{"compound": "V3O4", "space_group": "I4/mmm", "method": "r²SCAN", "volumetric strain ΔV/V0 due to filling with Li [%]": 6.9, "average Li insertion potential vs. Li metal [V]": 2.08, "mean binding energy of lithium atoms in the host's interstices [eV]": 2.08, "energy of the Li-filled structure relative to competing phases [meV per atom]": 5, "largest strain induced by full lithium uptake [%]": 2.3}